- KRbCdCl2Br2 (Cmcm): HSE average nearest-neighbor distance around K (CN = 9) 3.585 Å
- KRb3Ge2I8 (Amm2): HSE average nearest-neighbor distance around K (CN = 9) 3.973 Å